Simulation summary

TlCsGeBr2Cl2 [I4mm]
functional: r2SCAN+rVV10
occupied Ge 4s band centre relative to the VBM: -6.74 eV
Ge 4p electron count per atom (filled states): 1.6
Br 4p electron count per atom (filled states): 5.5
occupied Br 4p band centre relative to the VBM: -2.51 eV
Cl 3p electron count per atom (filled states): 5.4
occupied Cl 3p band centre relative to the VBM: -3.69 eV

CuCrHfS4 [Cm]
functional: r2SCAN
occupied S 3p band centre relative to the VBM: -3.40 eV

PuMnKS3 [Cmcm]
functional: r2SCAN+rVV10
occupied Pu 5f band centre relative to the VBM: -0.74 eV
S 3p electron count per atom (filled states): 4.8
occupied S 3p band centre relative to the VBM: -3.26 eV